DFT results

Pr2SeS2 in Pnma, temperature: 300, doping: 20 by r²SCAN's bands with HSE06's correction to the gap (without spin-orbit coupling) (remark: 4f levels left out) => calculated band gap of the bands used, negative for an overlap 1.18 eV
Fe3Al2Si3 in P-1, temperature: 300, doping: 20 by r²SCAN's bands with HSE06's correction to the gap (without spin-orbit coupling) => calculated band gap of the bands used, negative for an overlap 1.00 eV